Simulation summary

Calculations on VKRb2F6 (P-1) with r2SCAN+U yield an energy separation to the next valence band of the same spin of 0.00 eV.